DFT results

r2SCAN+rVV10 predicts that Al23O7 in P3m1 has a G of 70 GPa and a tensile modulus of 175 GPa.

DFT-r2SCAN predicts that Ce₂MgZr₅N₁₀ (cerium magnesium zirconium nitride) in Cm, No. 8 has a magnetic moment of 0.0 Bohr magnetons per atom.

r2SCAN+U predicts that GaAs₃O₉ in C2/c, No. 15 has an E_f of -1.5 eV atom⁻¹.

r2SCAN+rVV10 gives Ga₃ZnHgAs₃Se₂ in Pca2₁, No. 29 a crystal density of 6.04 g/cc, a signed distance to the hull of all other phases (positive above) of 26 meV per atom and a cohesive energy E_c of 3.08 eV atom⁻¹.

DFT-r2SCAN gives TmTiGe (thulium titanium germanide) in P4/nmm, No. 129 a crystal density of 7.91 g/cc, a signed distance to the hull of all other phases (positive above) of -52 meV per atom and a total DOS at the Fermi energy of 0.40 per eV per atom.

DFT-PBEsol gives a SnZr₄B₂N₂(101̄0) slab in P6₃mc, No. 186 a surface formation energy of 2.3 J/m².

DFT-r2SCAN gives MgHgO2 in P63/mmc a magnetic moment of 0.0 Bohr magnetons per atom.

r2SCAN+rVV10 gives CsSc21As18Te6 in P-31m an area-weighted mean surface energy from the Wulff construction of 0.43 J/m², a Wulff area ratio A_{hkl}/A_total for the dominant form of 60 %, a flatness of the equilibrium crystal habit of 3.65, an elongation of the equilibrium crystal shape of 1, a sphericity Ψ of the equilibrium particle shape of 0.67 and an E_form (5 nm NP) of -1.407 eV atom⁻¹.

an optimally tuned hybrid (PBE-based) gives AlSiTe in R3̄m, No. 166 a tuned fraction of short-range exact exchange of 21.1 % and a Wannier spread Ω of the orbital used for tuning of 2.28 Å².

DFT-HSE06 gives CrFeBiYO₆ in Pc, No. 7 an E_f of -2.2 eV atom⁻¹.

optB86b-vdW gives Bi3O4(NO3)2 in P2 a crystal density of 6.96 g/cc and a signed distance to the hull of all other phases (positive above) of 26 meV per atom.

DFT-r2SCAN predicts that the (0001) facet of Ag₅Al₂O₄ (silver aluminum oxide) in P3̄m1, No. 164 has an E_vac − E_F of 4.4 eV.

r2SCAN+rVV10 predicts that Al₂Te₂Se in Cc, No. 9 has a crystal density of 4.31 g/cc, a signed distance to the hull of all other phases (positive above) of 19 meV per atom and a cohesive energy E_c of 3.71 eV atom⁻¹.

r2SCAN+rVV10 gives NaAgSnTe₂ (sodium silver tin telluride) in Pnma, No. 62 a crystal density of 5.82 g/cc, a signed distance to the hull of all other phases (positive above) of 41 meV per atom and a cohesive energy E_c of 2.99 eV atom⁻¹.

DFT-r2SCAN gives Gd₂B₅ (gadolinium boride) in P2₁/c, No. 14 a largest local moment of 7.03 μ_B, a magnetisation μ_0M of 0.00 T, a magnitude of the spin polarization at the Fermi level of 0.00 % and an energy by which FM order is favored over the best competing order of -10 meV per magnetic atom.

optB86b-vdW gives InNbF₈ (indium niobium fluoride) in P1̄, No. 2 a calculated E_g of 5.0 eV.

DFT-r2SCAN gives the (110) facet of CeAg₂O₃ (cerium silver oxide) in C2/m, No. 12 a surface formation energy of 0.6 J/m².

DFT-r2SCAN gives an ω-hafnium metal(202̄1) slab an E_vac − E_F of 3.3 eV. In the lab, Hf (P63/mmc) shows a work function of 3.65 eV.

r2SCAN+rVV10 predicts that the (101) facet of VGaAl₂ intermetallic in I4/mmm, No. 139 has an E_vac − E_F of 4.5 eV.

DFT-r2SCAN gives the (0001) facet of La₂Pd₆B (lanthanum palladium boride) in R3̄m, No. 166 an E_vac − E_F of 3.8 eV.

DD-r2SCANH with spin-orbit coupling gives K2ZrO3 in Pnma an E_g^dir − E_g (DD-r2SCANH) of 0.00 eV.

DFT-r2SCAN gives the (213) facet of SrNd₃Os₄Si₁₂ (strontium neodymium osmium silicide) in Imm2, No. 44 a surface formation energy of 1.4 J/m².

DFT-HSE06 predicts that FeIn2CrO6 in R3 has a calculated E_g of 3.4 eV.

DFT-r2SCAN predicts that a W₂Y₃SbO₁₂(211̄) slab in Pc, No. 7 has a surface formation energy of 0.9 J/m².

DFT-r2SCAN predicts that the (311̄) facet of W₄CoB₄ (tungsten cobalt boride) in C2/m, No. 12 (spin polarisation off) has an E_vac − E_F of 4.8 eV.

DFT-r2SCAN gives LuHfF7 in P21/c a crystal density of 6.18 g/cc, a signed distance to the hull of all other phases (positive above) of 9 meV per atom and a cohesive energy E_c of 6.08 eV atom⁻¹.

r2SCAN+rVV10 gives Ac₃Sb₂N in Pnma, No. 62 an atomic volume of 34 Å³ per atom.

DFT-r2SCAN predicts that Hf₁₅OsO₃₂ (hafnium osmium oxide) in P1, No. 1 has a K_0 of 218 GPa.

DFT-r2SCAN gives ScH₂Br in P2₁/m, No. 11 a calculated E_g of 2.6 eV.

DFT-r2SCAN predicts that Ta2Nb2C3As2 in P63/mmc has an atomic volume of 14 Å³ per atom.

DFT-r2SCAN gives RhLiSi₂O₆ in C2/c, No. 15 an atomic volume of 10 Å³ per atom.

r2SCAN+rVV10 predicts that the (110) facet of NaBH₄ (sodium tetrahydridoborate) in P4₂/nmc, No. 137 has an ionisation potential from a semi-local functional of 7.28 eV and an electron affinity (semilocal DFT) of 0.54 eV.